Simulation summary

Task: estimate the DFT-r2SCAN result for Mo2SiO6 (space group P42/mnm).
Answer: largest atom-resolved magnetic moment 0.44 μB, saturation magnetization 0.00 T, magnitude of the spin polarisation of the Fermi-level density of states 0.00 % and energy of the lowest non-ferromagnetic order relative to the ferromagnetic state -20 meV per magnetic atom

Q: What does DFT-r2SCAN give for orthorhombic Ca₂In₂O₅ (space group Pnma, No. 62)?
A: The theoretical direct gap E_g^dir is 1.84 eV.

Task: estimate the DFT-r2SCAN result for monoclinic LiBC₂O₆ (space group C2, No. 5).
Answer: magnetic moment 0.00 μ_B/atom

Q: What does DFT-r2SCAN give for orthorhombic Be₃SiO₄ (space group C222, No. 21)?
A: The ΔH_f is -2.60 eV atom⁻¹.

Task: estimate the DFT-r2SCAN result for monoclinic Be₂TiO₄ (space group C2/c, No. 15).
Answer: bulk modulus 211 GPa

Q: What does diffusion Monte Carlo on cohesion (with LDA's fixed nodes) give for monoclinic C₅H₄ (space group Cm, No. 8)?
A: The DMC atomization energy per atom is 5.40 eV atom⁻¹.

Q: What does DFT-PBEsol give for V3MnFe2C (space group Fd-3m)?
A: The bulk modulus is 277 GPa.

Q: What does DFT-r2SCAN give for monoclinic Sc₂CrMoN₄ (space group C2, No. 5)?
A: The shear modulus of elasticity is 165 GPa and the elastic modulus (E) is 401 GPa.